First-principles data

| compound | symmetry | method | remark | formation energy from the elements [eV per atom] |
|---|---|---|---|---|
| orthorhombic CoPtGeSi | Pmn21, orthorhombic | SevenNet-0 (machine-learned potential) | - | -0.49 |
| orthorhombic NaScHf2O6 | Amm2, orthorhombic | r2SCAN | - | -3.41 |
| In3GaP4 | P-43m | WC | - | -0.23 |
| trigonal In6PAs5 | P3m1, trigonal | SCAN | doubtful: it includes the strain energy of another functional's geometry | -0.32 |
| rhombohedral ScIn3O6 | R3, rhombohedral | SevenNet-0+D3(BJ) (machine-learned potential) | - | -2.16 |
| CaSrSn2Se6 | Imm2 | vdW-DF | doubtful: it includes the strain energy of another functional's geometry | -0.89 |
| rhombohedral Ag3CuI4 | R-3m, rhombohedral | PET-OMAD-S (machine-learned potential) | - | -0.20 |
| HgZnIn4O8 | F-43m | SevenNet-0 (machine-learned potential) | - | -1.38 |